Calculated properties

We ran r²SCAN on HfTiCSe (space group P-3m1) and found that its free-carrier plasma frequency is 2.57 eV, its vF,rms is 4.59 ×10⁵ m/s, its ρ0 × λ is 37.1 ×10⁻¹⁶ Ω m², its minimum plasma frequency is 1.99 eV, its maximum plasma frequency is 2.81 eV and its ρλ along the most favorable axis is 30.9 ×10⁻¹⁶ Ω m².